Simulation summary

According to HISS, an interfacial In dangling bond backed by two P and one O, with Cl added, in HfO₂ on In-terminated InP(001) (within InP at 1.0 Å from interface 2, formed by HfO₂ and the lower InP(001) surface ending in a cation plane) (remark: one site in one model; the site was built around H, so may be tight; a lower structure may be missing; the passivant also bonds to other atoms; not checked against measurements) has a passivation reaction energy (negative if exothermic) exchanging atoms with Cl2 molecules (Fermi level at mid-gap of InP) of -1.11 eV and a passivation reaction energy (negative if exothermic) from HCl, releasing 1/2 H2 (Fermi level at mid-gap of InP) of -0.09 eV.